Computed values

## In2Ni2LaB (P4/mmm)
DFT-r2SCAN results
density of states within about 0.2 eV of the Fermi level: 0.606 states/eV per atom

## AuPdPtLa (Pmmm)
vdW-DF3-opt1 results
density of states within about 0.2 eV of the Fermi level: 0.281 states/eV per atom
mean Fermi velocity: 4.807 10⁵ m/s

## Pd2ZrHf3 (P4mm)
mBEEF results
density of states within about 0.2 eV of the Fermi level: 0.637 states/eV per atom

## SrCu3Ag2 (P6/mmm)
AM05 results
remark: doubtful
density of states within about 0.2 eV of the Fermi level: 0.451 states/eV per atom

## Rh2LaB2O (I4/mmm)
r2SCAN+D3(BJ)-ATM results
density of states within about 0.2 eV of the Fermi level: 0.336 states/eV per atom

## Ga3BiTe6 (R3m)
DFT (LDA) results
density of states within about 0.2 eV of the Fermi level: 0.384 states/eV per atom

## CuCdSr4P2As2 (Pm)
DFT-PBEsol results
density of states within about 0.2 eV of the Fermi level: 0.410 states/eV per atom

## GaTi2N (R-3m), sheared by +0.75% between the [1-100] and [0001] axes
TM results
density of states within about 0.2 eV of the Fermi level: 0.403 states/eV per atom
mean Fermi velocity: 3.531 10⁵ m/s
energy relative to the unstrained cell: 0.317 meV/atom
shear stress: 0.897 GPa

## InPd5 (R32)
DFT (LDA) results
density of states within about 0.2 eV of the Fermi level: 0.910 states/eV per atom

## IrBaSiO6 (P312)
r2SCAN+rVV10 results
density of states within about 0.2 eV of the Fermi level: 0.203 states/eV per atom
spin polarisation near the Fermi level: 63.38 %
largest spin moment on one atom: 1.256 μB

## BiSnIn2Pd (P3m1), fixed CuIn2SnBi cell
revTPSS results
density of states within about 0.2 eV of the Fermi level: 0.444 states/eV per atom

## AuAgLaMg (R3m)
WC results
density of states within about 0.2 eV of the Fermi level: 0.674 states/eV per atom
mean Fermi velocity: 5.123 10⁵ m/s

## NiCoLa2O6 (R-3), sheared by +2.4% between the [11-20] and [1-100] axes
DFT-PBEsol results
density of states within about 0.2 eV of the Fermi level: 0.638 states/eV per atom
spin polarisation near the Fermi level: -55.68 %
largest spin moment on one atom: 0.919 μB

## GaCo3Sc2 (R-3m), under uniaxial strain of -0.5% in the [1-100] direction
DFT (LDA) results
density of states within about 0.2 eV of the Fermi level: 1.139 states/eV per atom
energy relative to the unstrained cell: 0.319 meV/atom
uniaxial stress, positive in tension: -1.012 GPa

## HfFe4Si3 (P4/mmm), (001) in-plane biaxial strain of -3%
SCAN results
remark: doubtful: the average over energy may be far from the value at the Fermi level itself, and can even change the other way
density of states within about 0.2 eV of the Fermi level: 0.280 states/eV per atom

## Ag4BaSb2 (R-3m), fixed SrAg4Sb2 cell
OFR2 results
density of states within about 0.2 eV of the Fermi level: 0.149 states/eV per atom

## PdPt2Si (Fmmm)
vdW-DF3-opt1 results
density of states within about 0.2 eV of the Fermi level: 0.243 states/eV per atom

## W3Ta (Immm)
DFT-r2SCAN results
density of states within about 0.2 eV of the Fermi level: 0.340 states/eV per atom
mean Fermi velocity: 8.053 10⁵ m/s
Drude plasma energy (mean over directions): 6.567 eV
resistivity times mean free path, ρλ (mean over directions): 10.91 10⁻¹⁶ Ω m²

## ScGe2 (Cmcm), +1.2% uniaxial strain along [001]
LDA (VWN) results
density of states within about 0.2 eV of the Fermi level: 0.413 states/eV per atom

## InCu2Ta (Fm-3m), (110) in-plane biaxial strain of +2%
DFT-HSE06 results
density of states within about 0.2 eV of the Fermi level: 0.369 states/eV per atom
mean Fermi velocity: 4.497 10⁵ m/s
energy relative to the unstrained cell: 8.932 meV/atom
mean in-plane stress, positive in tension: 4.407 GPa

## chromium monogermanide (CrGe) (P2_13), (001) in-plane biaxial strain of +1.5%
MS-PBEl results
density of states within about 0.2 eV of the Fermi level: 0.646 states/eV per atom
spin polarisation near the Fermi level: -12.29 %
largest spin moment on one atom: 1.922 μB
energy relative to the unstrained cell: 4.545 meV/atom
mean in-plane stress, positive in tension: 4.050 GPa

## Rh2SrSiAs (I4mm)
DFT-PBEsol results
density of states within about 0.2 eV of the Fermi level: 0.540 states/eV per atom
shear modulus (Hill average): 62.05 GPa
Young's modulus (Hill average): 153.3 GPa
elastic constant C11: 195.3 GPa
elastic constant C12: 71.47 GPa
elastic constant C13: 66.98 GPa

## PdRhV6 (Pm-3)
DFT-PBEsol results
density of states within about 0.2 eV of the Fermi level: 1.159 states/eV per atom
shear modulus (Hill average): 99.77 GPa
Young's modulus (Hill average): 261.0 GPa
elastic constant C11: 404.6 GPa
elastic constant C12: 137.1 GPa
elastic constant C44: 81.89 GPa

## AuTi3 (P4/mmm), (001) in-plane biaxial strain of -1%
LDA+SOC results
density of states within about 0.2 eV of the Fermi level: 1.050 states/eV per atom
mean Fermi velocity: 1.915 10⁵ m/s